{"compound": "chalcopyrite copper gallium ditelluride", "space_group": "I4̄2d", "system": "neutral Te self-interstitial (Teᵢ), 32-atom simulation cell, with respect to the elemental phases", "method": "RPBE", "remark": "doubtful: it includes the strain energy of another functional's geometry", "energy of formation [eV]": 3.09}
{"compound": "wurtzite mercuric selenide", "space_group": "P6₃mc", "system": "(112̄0) surface, t_film = 6.6 Å", "method": "PBE", "conduction band minimum below the vacuum level [eV]": 4.58}
{"compound": "vacancy-ordered double perovskite rubidium hexabromostannate(IV)", "space_group": "Fm3̄m", "system": "(111) surface, t_film = 6.1 Å", "method": "HSE06@PBE", "theoretical direct band gap [eV]": 2.847}
{"compound": "rock-salt tantalum monocarbide", "space_group": "Fm3̄m", "system": "N replacing C (N_C), 1 of 16 replaced", "method": "r²SCAN", "average DOS within approximately ±0.4 eV of the Fermi level [states/eV per atom]": 0.279}
{"compound": "Ga₃P₂As", "space_group": "I4̄m2", "system": "neutral Ga vacancy defect (Vac_Ga) (next to 4 P), 30 atoms/cell", "method": "LDA", "average nearest-neighbor outward relaxation at the defect site [Å]": -0.200, "largest atomic shift in the host crystal [Å]": 0.201}
{"compound": "hexagonal tungsten silicide", "system": "neutral Si vacancy defect (Vac_Si), supercell of 27 atoms, under silicon-rich conditions", "method": "PET-OMAD-S (machine-learned potential)", "energy of formation [eV]": 1.08}
{"compound": "YSc₂Al₃N₆", "space_group": "Cm", "system": "neutral N vacancy defect (Vac_N) (site 1 of 6), 24 atoms/cell", "method": "PBE", "remark": "doubtful", "net spin magnetization integrated over the cell [Bohr magnetons]": 0.317, "maximum local spin moment [Bohr magnetons]": 0.036}
{"compound": "BiSbSeTe2", "space_group": "C2/m", "system": "sheet, 1 layer", "method": "LDA", "valence band maximum below the vacuum level [eV]": 5.36}
{"compound": "Cs₃Rb₃Cl₃IBr₂", "space_group": "Cmm2", "method": "PBE", "remark": "doubtful: it includes the strain energy of another functional's geometry", "ΔEf [eV per atom]": -1.80}
{"compound": "Pd₅Cu₂", "space_group": "C2/m", "method": "PET-OMat-S (machine-learned potential)", "remark": "without LO-TO splitting", "maximum zone-center phonon frequency (no LO-TO splitting) [cm-1]": 209}
{"compound": "KSnAs", "system": "(10-10) film, thickness ≈ 7 Å, Sb substituted for the outermost As", "method": "PBEsol", "conduction band minimum below the vacuum level [eV]": 3.04}
{"compound": "Ta₂Ga₃", "space_group": "P4/m", "system": "(100) surface, t_film = 22.4 Å", "method": "PBE", "surface energy γ [J m-2]": 1.49}